First-principles data

* low-density amorphous InGaZnO$_{4}$ (5.53 g/cm³), O atom (bonded to 1 In, 1 Ga and 1 Zn; 3.56 Å from the defect) at interstitial H (charge +1; as a hydroxyl; nearest metals Ga at 2.4 Å, Ga at 2.5 Å, In at 2.7 Å, Ga at 2.8 Å and In at 3.5 Å): DFT (r2SCAN) (remark: not checked against measurements; a learned potential made the glass; without the cell's charged background, about 0.2 eV higher per unit of positive charge; with the core hole its sign may differ) initial-state O 1s core-level shift (CLS) from the mean O binding energy in the defect-free film 0.09 eV, defect-induced initial-state shift in the O 1s binding energy of the same atom 0.13 eV